r2SCAN predicts that SrGaAl3 [I4mm] (remark: metallic, and in good metals electrons carry most of the heat) has a ratio of bulk modulus to shear modulus of 1.57, a longitudinal speed of sound of 5.46 km/s, a transverse speed of sound of 3.20 km/s, an average sound velocity of 3.55 km/s, a θ_Debye of 380 K and a lower limit of lattice thermal conductivity of 0.85 W/m·K. r2SCAN gives LaIrZn3 [Cmcm] a mean atoms-in-molecules (AIM) basin volume for La of 21.5 Å3, a mean atoms-in-molecules (AIM) basin volume for Ir of 25.5 Å3 and a mean atoms-in-molecules (AIM) basin volume for Zn of 16.0 Å3. r2SCAN+rVV10 predicts that KLi2Bi3Se6 [C2/m] has a calculated min. direct gap (incl. SOC) of 0.93 eV. r2SCAN predicts that YSnS [P4/nmm] has an Y-site Vzz of -1.81 ×10²¹ V/m², an yttrium electric field gradient (EFG) asymmetry parameter of 0.00, a Sn-site Vzz of -15.8 ×10²¹ V/m², a tin electric field gradient (EFG) asymmetry parameter of 0.00, a S-site Vzz of -3.92 ×10²¹ V/m² and a sulfur electric field gradient (EFG) asymmetry parameter of 0.00. r2SCAN+rVV10 gives C4H5BK2O7 [P212121] a potassium 3p occupation number per atom of 6.0, an occupied K 3p band center relative to the valence band maximum of -11.24 eV, a hydrogen 1s occupation number per atom of 0.5, an occupied H 1s band center relative to the valence band maximum of -6.15 eV, a boron 2p occupation number per atom of 1.1 and an occupied B 2p band center relative to the valence band maximum of -5.03 eV. r2SCAN gives NaCeSn [P63/mmc] a cerium 5d occupation number per atom of 2.2, a band center ε_5d − EF of occupied Ce states of -1.69 eV, a cerium 4f occupation number per atom of 1.1, a band center ε_4f − EF of occupied Ce states of -0.57 eV, a tin 5s occupation number per atom of 1.4 and a band center ε_5s − EF of occupied Sn states of -6.85 eV. r2SCAN+rVV10 gives CdSn2O2Br2 [C2/m] an electron m* at 12° relative to the a axis of 0.30 m_e, an electron mass parallel to the b-axis of 0.42 m_e and a me* (12° from c*) of 1.5 m_e. r2SCAN+rVV10 predicts that C5H4MgN2O5 [P21] has a mean Bader effective charge QB of Mg of 1.78 e, a mean Bader effective charge QB of C of 1.11 e, a mean Bader effective charge QB of O of -1.32 e, a mean Bader effective charge QB of N of -1.34 e and a mean Bader effective charge QB of H of 0.49 e. r2SCAN+SOC gives K5TlF8 [I-4] a valence-band spin splitting of 0.00 meV and an energy separation of the spin-split conduction bands of 0.00 meV. r2SCAN predicts that VPd9Au2 [P4/mmm] has a bulk elastic modulus of 177 GPa. HSE06 gives Rb2SrYbAs2 [P-4m2] a calculated VBM–CBM gap of 1.32 eV. r2SCAN+rVV10 predicts that Sr2Pd3Sb2 [P21/c] has a palladium 4d occupation number per atom of 9.5, a band center ε_4d − EF of occupied Pd states of -2.86 eV, an antimony 5s occupation number per atom of 1.6, a band center ε_5s − EF of occupied Sb states of -9.67 eV, an antimony 5p occupation number per atom of 4.0 and a band center ε_5p − EF of occupied Sb states of -2.85 eV. r2SCAN gives BaCoIrP2 [I-4m2] a phosphorus 3p occupation number per atom of 3.9 and a band center ε_3p − EF of occupied P states of -4.75 eV. r2SCAN+rVV10 predicts that Ba2IrN [P4/mmm] has an optical reflectivity R at 450 nm of 41 %, an optical reflectivity R at 550 nm of 46 %, an optical reflectivity R at 633 nm of 39 % and an optical reflectivity R at 650 nm of 39 %. GW (G₀W₀@r2SCAN) gives Na3AuS2 [R-3c] a calculated direct band gap of 4.83 eV, a QP renormalization factor Z_VBM of 0.76, a quasiparticle renormalization factor Z at the CBM of 0.81, a calculated Eg^SOC of 4.28 eV and a calculated min. direct gap (incl. SOC) of 4.72 eV. r2SCAN gives Sr2Ir3PdGe4 [P-4m2] a Sr-site Vzz of 2.21 ×10²¹ V/m², a strontium electric field gradient (EFG) asymmetry parameter of 0.65, an unsigned quadrupole coupling constant (QCC) of Sr of 16.3 MHz, a highest ν_NQR(Sr) of 2.62 MHz, a Pd-site Vzz of 8.05 ×10²¹ V/m² and a palladium electric field gradient (EFG) asymmetry parameter of 0.00.